Computed values

Compound & Space group & System & Method & Volume [Å³/atom] \\
\hline
BaSnS3 & Pm-3m & at 12 GPa & SevenNet-0 (machine-learned potential) & 23 \\
CaTlInPbCl6 & R3 & - & PET-OMat-S (machine-learned potential) & 33 \\